Computed values

We ran HSE06-D3(BJ)//r2SCAN+rVV10 on the reaction GaBr3* → Ga vacancy + GaBr3(g) at a top Ga atom (originally bonded to 3 F and 2 O) on fluorinated (010)-oriented beta-phase Ga₂O₃, fluorine areal density 11.6×10¹⁴ cm⁻² (cell area 1.37 nm²) (remark: not checked against measurements; a state may be metastable; the surface is metastable, as it has a lower form) and found that its ΔE_des of the etch product is 3.54 eV.
We ran rev-vdW-DF2//r2SCAN+rVV10 on the reaction Al(OCH3)2* + F* → Al vacancy + AlF(OCH3)2(g) at a top Al atom (originally bonded to 3 F and 3 O) on surface-fluorinated α-Al₂O₃(0001), 10.2 F nm⁻² (reconstructed surface, 1.37 nm² cell) (remark: not checked against measurements; the starting site has a lower form; the surface has many rebuilt forms, and lower ones may exist) and found that its ΔE_des of the etch product is 5.68 eV.
We ran ωB97M-V//r2SCAN+rVV10 on the reaction HfBr3* + Cl* → Hf vacancy + HfClBr3(g) at a top Hf atom (originally bonded to 4 O and 3 Cl) on chlorinated monoclinic HfO2(-111), with 9.2 Cl per nm² (1.31 nm² cell) (remark: not checked against measurements; includes the strain of a crowded layer; may include a rearrangement of the surface) and found that its ΔE_des of the etch product is 1.74 eV.
We ran HSE06-D3(BJ)//r2SCAN+rVV10 on the reaction Zr(OCH3)* + 3 F* → Zr vacancy + ZrF3(OCH3)(g) at a top Zr atom (originally bonded to 6 F) on β-ZrF₄ (-111) surface (cell area 1.80 nm²) (remark: not checked against measurements) and found that its ΔE_des of the etch product is 2.69 eV.